First-principles data

Calculations on the reaction Hf(C2H5)4* → Hf vacancy + Hf(C2H5)4(g) at a top Hf atom (originally bonded to 6 F) on amorphous HfF4 (1.39 nm² cell) with HSE06-D3(BJ)//r2SCAN+rVV10 (remark: not checked against measurements; one site of one small amorphous model) yield a desorption energy of the etching product of 1.55 eV.